1. Na2In(CO3)(PO4) (P2_1/m): DFT-r2SCAN electrons per atom (filled shells, In 5s) 0.5, band centre from the valence band top (filled shells, In 5s) -6.33 eV, electrons per atom (filled shells, In 5p) 0.8, band centre from the valence band top (filled shells, In 5p) -4.97 eV, electrons per atom (filled shells, C 2p) 1.4, band centre from the valence band top (filled shells, C 2p) -5.56 eV
2. TlAs4O6Br (P6/mmm): r²SCAN+rVV10 electrons per atom (filled shells, Tl 6s) 2.0, band centre from the valence band top (filled shells, Tl 6s) -2.79 eV, electrons per atom (filled shells, Tl 6p) 0.5, band centre from the valence band top (filled shells, Tl 6p) -2.83 eV, electrons per atom (filled shells, As 4s) 1.4, band centre from the valence band top (filled shells, As 4s) -7.47 eV
3. ZrCoIn5 (P4/mmm): DFT-r2SCAN electrons per atom (filled shells, Zr 4d) 3.3, band centre from the Fermi level (filled shells, Zr 4d) -2.36 eV, electrons per atom (filled shells, Co 3d) 8.1, band centre from the Fermi level (filled shells, Co 3d) -1.52 eV, electrons per atom (filled shells, In 5s) 1.0, band centre from the Fermi level (filled shells, In 5s) -6.29 eV
4. Hf4Ti3Nb (Pmm2): DFT-r2SCAN electrons per atom (filled shells, Hf 5d) 3.0, band centre from the Fermi level (filled shells, Hf 5d) -1.77 eV, electrons per atom (filled shells, Ti 3d) 2.9, band centre from the Fermi level (filled shells, Ti 3d) -1.32 eV, electrons per atom (filled shells, Nb 4d) 4.4, band centre from the Fermi level (filled shells, Nb 4d) -1.82 eV
5. FeRu4Ga3 (P4/mmm): DFT-r2SCAN electrons per atom (filled shells, Ga 4p) 2.1, band centre from the Fermi level (filled shells, Ga 4p) -4.01 eV
6. Y2O2(O2) (C2/m): DFT-r2SCAN electrons per atom (filled shells, Y 4d) 1.2, band centre from the valence band top (filled shells, Y 4d) -2.61 eV, electrons per atom (filled shells, O 2p) 4.7, band centre from the valence band top (filled shells, O 2p) -2.40 eV
7. NbNiGa (P-6m2): DFT-r2SCAN electrons per atom (filled shells, Ga 4p) 2.4, band centre from the Fermi level (filled shells, Ga 4p) -3.21 eV
8. Na2HfSi4O11 (C2/c): DFT-r2SCAN electrons per atom (filled shells, Hf 5d) 1.7, band centre from the valence band top (filled shells, Hf 5d) -3.19 eV, electrons per atom (filled shells, Si 3p) 0.9, band centre from the valence band top (filled shells, Si 3p) -4.56 eV, electrons per atom (filled shells, O 2p) 5.2, band centre from the valence band top (filled shells, O 2p) -2.64 eV
9. SrGe (Cmcm): DFT-r2SCAN electrons per atom (filled shells, Ge 4s) 1.6, band centre from the Fermi level (filled shells, Ge 4s) -8.27 eV, electrons per atom (filled shells, Ge 4p) 3.5, band centre from the Fermi level (filled shells, Ge 4p) -2.17 eV
10. Sr6ZnIn (I4/mmm): DFT-r2SCAN electrons per atom (filled shells, Zn 3d) 10, band centre from the Fermi level (filled shells, Zn 3d) -7.22 eV, electrons per atom (filled shells, In 5s) 1.7, band centre from the Fermi level (filled shells, In 5s) -5.16 eV, electrons per atom (filled shells, In 5p) 3.6, band centre from the Fermi level (filled shells, In 5p) -1.03 eV
11. Ta2V4In3C3 (C2/c): DFT-r2SCAN electrons per atom (filled shells, In 5p) 2.3, band centre from the Fermi level (filled shells, In 5p) -3.71 eV, electrons per atom (filled shells, C 2p) 3.3, band centre from the Fermi level (filled shells, C 2p) -4.79 eV
12. RbCuZrTe3 (P2_1/m): r²SCAN+rVV10 electrons per atom (filled shells, Rb 4p) 6.0, band centre from the valence band top (filled shells, Rb 4p) -11.99 eV, electrons per atom (filled shells, Cu 3d) 9.8, band centre from the valence band top (filled shells, Cu 3d) -2.70 eV, electrons per atom (filled shells, Zr 4d) 2.8, electrons per atom (filled shells, Te 5s) 1.8
13. Ca2(O2)F2 (C2/m): DFT-r2SCAN electrons per atom (filled shells, O 2p) 4.7, band centre from the valence band top (filled shells, O 2p) -3.23 eV, electrons per atom (filled shells, F 2p) 5.8, band centre from the valence band top (filled shells, F 2p) -4.49 eV
14. VRe2O9 (Cmc2_1): r²SCAN+U+rVV10 electrons per atom (filled shells, V 3d) 3.0, band centre from the valence band top (filled shells, V 3d) -3.05 eV, electrons per atom (filled shells, Re 5d) 3.8, band centre from the valence band top (filled shells, Re 5d) -6.15 eV, electrons per atom (filled shells, O 2p) 4.7, band centre from the valence band top (filled shells, O 2p) -3.88 eV
15. LiTlSnSe2 (C2/m): r²SCAN+rVV10 electrons per atom (filled shells, Se 4p) 4.7, band centre from the valence band top (filled shells, Se 4p) -2.53 eV
16. ScPt2Sn (Cmcm): DFT-r2SCAN electrons per atom (filled shells, Sc 3d) 1.8, band centre from the Fermi level (filled shells, Sc 3d) -2.78 eV, electrons per atom (filled shells, Pt 5d) 9.0, band centre from the Fermi level (filled shells, Pt 5d) -3.56 eV, electrons per atom (filled shells, Sn 5s) 1.5, band centre from the Fermi level (filled shells, Sn 5s) -7.93 eV
17. HfNiRhCu (Pmmm): DFT-r2SCAN electrons per atom (filled shells, Cu 3d) 9.7, band centre from the Fermi level (filled shells, Cu 3d) -3.85 eV
18. Ba6RhAu2In (R3): DFT-r2SCAN electrons per atom (filled shells, In 5s) 1.7, band centre from the Fermi level (filled shells, In 5s) -5.08 eV, electrons per atom (filled shells, In 5p) 3.0, band centre from the Fermi level (filled shells, In 5p) -1.04 eV
19. Na6AlF12 (R-3): DFT-r2SCAN electrons per atom (filled shells, Al 3p) 0.5, band centre from the valence band top (filled shells, Al 3p) -2.55 eV, electrons per atom (filled shells, F 2p) 5.6, band centre from the valence band top (filled shells, F 2p) -1.59 eV
20. RbTlHfBr6 (P-31c): r²SCAN+rVV10 electrons per atom (filled shells, Rb 4p) 6.0, band centre from the valence band top (filled shells, Rb 4p) -9.35 eV, electrons per atom (filled shells, Tl 6s) 2.0, band centre from the valence band top (filled shells, Tl 6s) -3.02 eV, electrons per atom (filled shells, Tl 6p) 0.8, electrons per atom (filled shells, Hf 5d) 2.5
21. Tb3Ga2 (I4/mcm): DFT-r2SCAN electrons per atom (filled shells, Tb 5d) 2.0, band centre from the Fermi level (filled shells, Tb 5d) -1.54 eV, electrons per atom (filled shells, Ga 4s) 1.2, band centre from the Fermi level (filled shells, Ga 4s) -6.02 eV, electrons per atom (filled shells, Ga 4p) 2.5, band centre from the Fermi level (filled shells, Ga 4p) -1.43 eV
22. Ti3VN4 (Pm-3m): DFT-r2SCAN electrons per atom (filled shells, Ti 3d) 2.4, band centre from the Fermi level (filled shells, Ti 3d) -4.23 eV, electrons per atom (filled shells, V 3d) 3.5, band centre from the Fermi level (filled shells, V 3d) -2.97 eV, electrons per atom (filled shells, N 2p) 4.2, band centre from the Fermi level (filled shells, N 2p) -5.49 eV
23. MgZr2Ti (P4/mmm): DFT-r2SCAN electrons per atom (filled shells, Zr 4d) 3.4, band centre from the Fermi level (filled shells, Zr 4d) -1.29 eV, electrons per atom (filled shells, Ti 3d) 2.8, band centre from the Fermi level (filled shells, Ti 3d) -1.22 eV
24. Sr2AuSn (P4/mmm): DFT-r2SCAN electrons per atom (filled shells, Au 5d) 9.9, band centre from the Fermi level (filled shells, Au 5d) -4.06 eV, electrons per atom (filled shells, Sn 5s) 1.7, band centre from the Fermi level (filled shells, Sn 5s) -6.89 eV, electrons per atom (filled shells, Sn 5p) 3.8, band centre from the Fermi level (filled shells, Sn 5p) -1.31 eV
25. ordered Ba0.5Sr0.5Pd2Sn (P-6m2): DFT-r2SCAN electrons per atom (filled shells, Ba 5p) 6.0, band centre from the Fermi level (filled shells, Ba 5p) -13.87 eV, electrons per atom (filled shells, Pd 4d) 9.5, band centre from the Fermi level (filled shells, Pd 4d) -2.96 eV, electrons per atom (filled shells, Sn 5s) 1.5, band centre from the Fermi level (filled shells, Sn 5s) -7.77 eV
26. AgAu7Ga2 (I4/mmm): DFT-r2SCAN electrons per atom (filled shells, Ga 4p) 2.5, band centre from the Fermi level (filled shells, Ga 4p) -4.15 eV
27. β-K2SO4-type Rb2ZnBr4: r²SCAN+rVV10 electrons per atom (filled shells, Rb 4p) 6.0, band centre from the valence band top (filled shells, Rb 4p) -9.30 eV, electrons per atom (filled shells, Zn 3d) 10, band centre from the valence band top (filled shells, Zn 3d) -5.36 eV, electrons per atom (filled shells, Br 4p) 5.7, band centre from the valence band top (filled shells, Br 4p) -1.17 eV
28. LaMg3Rh8 (R3m): DFT-r2SCAN electrons per atom (filled shells, La 5d) 2.4, band centre from the Fermi level (filled shells, La 5d) -2.53 eV, electrons per atom (filled shells, La 4f) 0.2, band centre from the Fermi level (filled shells, La 4f) -1.73 eV, electrons per atom (filled shells, Rh 4d) 8.4, band centre from the Fermi level (filled shells, Rh 4d) -2.42 eV
29. V3(PO4)4 (C2/c): r²SCAN+U+rVV10 electrons per atom (filled shells, V 3d) 2.9, band centre from the valence band top (filled shells, V 3d) -3.99 eV, electrons per atom (filled shells, P 3p) 1.1, band centre from the valence band top (filled shells, P 3p) -6.20 eV, electrons per atom (filled shells, O 2p) 4.9, band centre from the valence band top (filled shells, O 2p) -4.24 eV
30. Y2Al2Ge (Cmcm): DFT-r2SCAN electrons per atom (filled shells, Ge 4p) 3.1, band centre from the Fermi level (filled shells, Ge 4p) -2.71 eV
31. Y2OsB6 (Pbam): DFT-r2SCAN electrons per atom (filled shells, Y 4d) 2.0, band centre from the Fermi level (filled shells, Y 4d) -4.16 eV, electrons per atom (filled shells, Os 5d) 6.7, band centre from the Fermi level (filled shells, Os 5d) -3.64 eV, electrons per atom (filled shells, B 2p) 2.5, band centre from the Fermi level (filled shells, B 2p) -4.59 eV
32. BaSn2P2 (P4_2mc): r²SCAN+rVV10 electrons per atom (filled shells, Ba 5p) 6.0, band centre from the valence band top (filled shells, Ba 5p) -13.62 eV, electrons per atom (filled shells, Sn 5s) 1.3, band centre from the valence band top (filled shells, Sn 5s) -7.66 eV, electrons per atom (filled shells, Sn 5p) 2.5, electrons per atom (filled shells, P 3p) 4.1